Relaxed structures from a DFT study of the reaction AlH(CH3)2* → AlH(CH3)* + CH3* on Al-terminated θ-CuAl2(001) precovered with 3.8 (Cp) per nm²

They can include metastable forms and reference structures, such as a clean host or a free molecule. Learned potentials proposed many of the starting structures, and made any amorphous part.

A slab (Al80C35Cu30H35), relaxed in rev-vdW-DF2 with the first 60 atoms held:
180
Lattice="13.5152 0 0 0 13.5152 0 0 0 27.5" pbc="T T F"
Al 2.275 0.068 6
Al 5.474 0.428 6
Al 13.447 2.275 6
Al 3.131 2.635 6
Al 7.681 2.771 6
Al 10.88 3.131 6
Al 5.338 4.978 6
Al 8.537 5.338 6
Al 13.087 5.474 6
Al 2.771 5.834 6
Al 10.744 7.681 6
Al 0.428 8.041 6
Al 4.978 8.177 6
Al 8.177 8.537 6
Al 2.635 10.384 6
Al 5.834 10.744 6
Al 10.384 10.88 6
Al 0.068 11.24 6
Al 8.041 13.087 6
Al 11.24 13.447 6
Cu 0 0 7.218
Cu 9.461 1.352 7.218
Cu 5.406 2.703 7.218
Cu 1.352 4.055 7.218
Cu 10.812 5.406 7.218
Cu 6.758 6.758 7.218
Cu 2.703 8.109 7.218
Cu 12.164 9.461 7.218
Cu 8.109 10.812 7.218
Cu 4.055 12.164 7.218
Al 3.987 0.924 8.435
Al 7.186 1.284 8.435
Al 11.736 1.419 8.435
Al 1.419 1.779 8.435
Al 9.393 3.627 8.435
Al 12.591 3.987 8.435
Al 3.627 4.122 8.435
Al 6.826 4.482 8.435
Al 1.284 6.33 8.435
Al 4.482 6.69 8.435
Al 9.033 6.826 8.435
Al 12.232 7.186 8.435
Al 6.69 9.033 8.435
Al 9.889 9.393 8.435
Al 0.924 9.529 8.435
Al 4.122 9.889 8.435
Al 12.096 11.736 8.435
Al 1.779 12.096 8.435
Al 6.33 12.232 8.435
Al 9.529 12.591 8.435
Cu 0 0 9.653
Cu 9.461 1.352 9.653
Cu 5.406 2.703 9.653
Cu 1.352 4.055 9.653
Cu 10.812 5.406 9.653
Cu 6.758 6.758 9.653
Cu 2.703 8.109 9.653
Cu 12.164 9.461 9.653
Cu 8.109 10.812 9.653
Cu 4.055 12.164 9.653
Al 5.522 0.382 10.783
Al 3.093 2.544 10.81
Al 7.67 2.763 10.782
Al 13.08 5.493 10.79
Al 2.816 5.801 10.842
Al 10.696 7.673 10.764
Al 8.137 8.54 10.807
Al 2.585 10.405 10.828
Al 11.258 13.486 10.822
Al 2.262 0.012 10.918
Al 13.386 2.283 10.873
Al 10.875 3.131 10.88
Al 5.359 4.959 10.92
Al 8.526 5.37 10.864
Al 0.436 8.073 10.87
Al 5.007 8.215 10.856
Al 5.864 10.739 10.909
Al 10.398 10.925 10.875
Al 0.066 11.253 10.854
Al 8.069 13.05 10.855
Cu 4.101 12.135 12.031
Cu 9.503 1.292 12.146
Cu 5.392 2.628 12.101
Cu 1.326 4.057 12.11
Cu 6.792 6.763 12.126
Cu 2.715 8.128 12.097
Cu 12.17 9.465 12.123
Cu 10.774 5.421 12.186
Cu 8.104 10.759 12.156
Cu 13.497 13.48 12.158
Al 9.1 3.645 12.927
Al 4.465 6.654 13.047
Al 9.865 9.099 12.983
Al 7.193 1.155 13.069
Al 1.395 1.726 13.083
Al 1.29 6.434 13.122
Al 4.054 9.927 13.101
Al 3.553 3.807 13.175
Al 12.204 7.272 13.16
Al 9.538 12.469 13.226
Al 4.378 0.699 13.297
Al 6.674 4.453 13.298
Al 12.189 11.595 13.311
Al 1.845 12.051 13.26
Al 12.821 4.676 13.419
Al 0.908 9.434 13.357
Al 6.334 12.086 13.4
Al 11.601 0.717 13.549
Al 7.201 8.805 13.477
H 11.254 2.832 13.622
Al 8.966 6.572 13.654
C 11.627 2.608 14.65
H 0.326 3.098 14.895
C 4.514 5.692 14.854
C 4.958 10.023 14.904
C 3.23 0.527 14.96
C 2.058 1.53 15.06
C 12.811 3.379 15.131
C 3.646 4.442 15.107
C 5.922 5.122 15.082
C 6.123 9.054 15.223
C 5.605 11.393 15.214
C 2.479 12.699 15.156
H 6.664 5.884 15.324
H 2.349 2.538 15.365
H 2.599 4.639 15.376
H 11.353 6.128 15.51
H 5.809 8.03 15.477
H 3.151 8.152 15.459
C 1.084 9.065 15.469
H 10.577 9.783 15.459
C 10.663 10.868 15.532
H 8.53 11.474 15.537
C 9.574 11.775 15.524
H 3.09 11.856 15.502
H 4.899 12.194 15.463
H 9.594 2.481 15.571
H 8.941 4.969 15.567
H 4.298 6.445 15.645
C 10.643 2.761 15.679
C 9.101 6.046 15.731
C 2.095 8.038 15.681
H 4.17 9.856 15.676
H 1.355 10.104 15.706
C 11.852 11.608 15.733
H 3.891 0.681 15.847
C 10.083 13.065 15.854
H 9.476 0.437 16.009
C 1.111 0.873 15.984
C 5.737 4.027 16.046
C 10.467 6.492 16.023
C 13.374 8.505 16.033
H 12.829 11.184 15.953
C 11.479 12.978 15.957
C 4.437 3.63 16.056
H 12.424 9.023 16.097
C 1.371 13.059 16.051
H 12.151 0.256 16.268
C 1.501 6.938 16.274
C 6.861 9.758 16.298
C 6.548 11.077 16.298
H 0.328 1.399 16.528
C 12.517 3.764 16.47
C 0.12 7.233 16.497
H 4.045 2.79 16.63
H 6.547 3.559 16.61
H 2.013 6.031 16.587
H 0.835 12.346 16.679
C 11.204 3.399 16.789
C 8.283 6.683 16.772
H 7.223 6.521 16.946
H 7.607 9.281 16.927
H 12.921 6.557 16.956
H 6.969 11.825 16.973
H 13.232 4.229 17.148
C 10.436 7.379 17.079
H 11.279 7.902 17.521
C 9.088 7.477 17.551
H 10.691 3.617 17.725
H 8.766 8.073 18.404
